- cubic diamond (C), nearest-neighbor S_C–Al_C pair, charge 0, spin 1/2, about Cs symmetry, nucleus: C with 4 C at 1.53 to 1.55 Å, 3.02 Å from the atom with the most spin, mean of 2 alike: HSE06 principal ¹³C hyperfine value (smallest in size) 13.6 MHz, principal ¹³C hyperfine value (middle in size) 13.7 MHz, principal ¹³C hyperfine value (largest in size) 15.6 MHz, core-polarization part of the isotropic ¹³C hyperfine coupling 0.11 MHz
- 4H-SiC in P63mc, Ga on Si's site next to Mg on Si's site, 4H polytype, charge 0, spin 3/2, on the hexagonal site of Si and the quasi-cubic site of Si, about Cs symmetry, nucleus: C with 3 Si at 1.85 to 1.87 Å and 1 Mg at 2.12 Å, 3.52 Å from the atom with the most spin, mean of 2 alike: HSE06 principal ¹³C hyperfine value (smallest in size) -2.08 MHz, principal ¹³C hyperfine value (middle in size) -2.26 MHz, principal ¹³C hyperfine value (largest in size) 42.0 MHz, core-polarization part of the isotropic ¹³C hyperfine coupling -17.5 MHz